DFT results

Formula  Symmetry  Method  Remark  Result
Cr₂Te₂ICl  No. 25  r²SCAN+rVV10  -  energy of formation -0.7 eV per atom
LaAu₂GaAl  No. 129  DFT (r2SCAN)  -  resistivity times mean free path along worst axis 24.8 ×10⁻¹⁶ Ω m²
RbHgSe  Pmm2  r²SCAN+rVV10  -  distance to the next valence band 0.00 eV
AcBrClF  No. 160  r²SCAN+rVV10  -  electron mass (in the ab plane) 0.72 m_e; electron mass (along c) 1.2 m_e
Ca₃Mo₂Si₄O₁₄  No. 15  r²SCAN+U  -  theoretical band gap 3.1 eV
NbCoCuAl  No. 216  DFT (r2SCAN)  -  electrons per atom (filled shells, Nb 4d) 4.5; band centre from the Fermi level (filled shells, Nb 4d) -2.96 eV; electrons per atom (filled shells, Co 3d) 7.9; band centre from the Fermi level (filled shells, Co 3d) -2.25 eV; electrons per atom (filled shells, Cu 3d) 9.7; band centre from the Fermi level (filled shells, Cu 3d) -3.82 eV
La₃YS₆  No. 148  r²SCAN+rVV10  -  mean Bader basin volume (La) 22.2 Å³; mean Bader basin volume (Y) 14.3 Å³; mean Bader basin volume (S) 34.4 Å³
Ba₂YAg₅S₆  No. 12  DFT (r2SCAN)  -  electron mass (along b) 0.35 m_e; electron mass (at 20° from a) 0.58 m_e; electron mass (at 20° from the normal to the ab plane) 1.7 m_e
Ba₂Zn(BO₃)₂  No. 166  DFT (r2SCAN)  -  quadrupole coupling size (Zn) 1.98 MHz; highest NQR line (Zn) 0.594 MHz; field gradient Vzz (B) 2.60 ×10²¹ V/m²; field gradient's asymmetry (B) 0.00; quadrupole coupling size (B) 2.55 MHz; highest NQR line (B) 1.28 MHz
Ca₂MnSe₃  No. 63  r²SCAN+rVV10  elastically unstable  elastic constant (C11) 98.4 GPa; elastic constant (C12) 29.9 GPa; elastic constant (C13) 18.7 GPa; elastic constant (C22) 72.6 GPa; elastic constant (C23) 17.5 GPa; elastic constant (C33) 49.8 GPa
TlAgYCl₅  No. 15  r²SCAN+rVV10  -  electrons per atom (filled shells, Cl 3p) 5.5; band centre from the valence band top (filled shells, Cl 3p) -2.30 eV
Sr₃Pd₄Bi₂  No. 12  r²SCAN+rVV10  -  plasma frequency 2.95 eV; rms Fermi velocity 6.56 ×10⁵ m/s; resistivity times mean free path 38.7 ×10⁻¹⁶ Ω m²; lowest plasma frequency 0.40 eV; highest plasma frequency 4.45 eV; resistivity times mean free path along best axis 18.1 ×10⁻¹⁶ Ω m²